Simulation summary

Crystal, Space group, System, Theory, Remark, Result
MoTi2Zn2Zr, Cmmm, uniaxial strain ∥ [001]: +3%, hybrid DFT (HSE06), -, volume 16.7 Å³/atom
MoNb2O8, Cmm2, -, hybrid DFT (HSE06), -, calculated smallest direct gap 2.929 eV; hole mass (harmonic mean over directions) 2.136 m_e
CoGe2Mn3V2, R3m, -, MACE-MPA-0 (machine-learned potential), -, bulk modulus 192 GPa
Ge5Se3Te2, C2/m, at 1.5 GPa, DFT-PBEsol, -, volume 22.6 Å³/atom
Cl6Mg2Pb, P-31m, +1.12% shear deformation between [1-100] and [11-20], HSE12s, -, onset of strong absorption (10 per μm) 5.331 eV; reflectance at 589 nm 9.282 %; refractive index at 589 nm 1.876; extinction coefficient at 589 nm 0.000; refractive index at 193 nm 2.504; extinction coefficient at 193 nm 0.858
NiPt2Ta, I4/mmm, -, HISS+SOC, -, calculated band gap 0.00 eV
Ga2Al4AsBi5, P3m1, -, DFT-PBEsol, without LO-TO splitting, highest zone-center phonon frequency 329 cm-1
Nb2V9, C2/m, at p = 3 GPa, DFT (r2SCAN), -, density of states within about 0.4 eV of the Fermi level 1.509 states/eV per atom
Ti6ZnGa, Pm-3, -, hybrid DFT (HSE06), -, density of states within about 0.2 eV of the Fermi level 0.513 states/eV per atom
BrH2I3Y2, P-6m2, ordered P3m1 structure with 15% unlike-atom pairs, HSE06+D3, -, density 5.124 g/cm³; mean distance to the nearest neighbour 2.667 Å; lattice constant a 3.937 Å; lattice constant c 30.93 Å
CGaV2, P6_3/mmc, (0001) plane strained biaxially by -1%, DFT (r2SCAN), -, strain normal to the (0001) plane 0.774 %
tungsten disulfide, P-6m2, (0001) plane strained biaxially by +0.75%, HSE06+D3, -, strain normal to the (0001) plane -0.337 %
HfPbS3, R3c, "-2.4% (0001) biaxial strain, out-of-plane dimension fixed", hybrid DFT (HSE06), doubtful: two programs disagree under PBEsol, energy relative to the unstrained cell 18.66 meV/atom
Cl8SrY2, P4/mmm, -, DFT-PBEsol, -, volume 26.2 Å³/atom
BiLiO2, P4/nmm, -, rev-vdW-DF2, -, mean electron effective mass 0.20 m_e
CrMo2NPt, P4/mmm, -, WC, -, net magnetic moment 0.09 μB/atom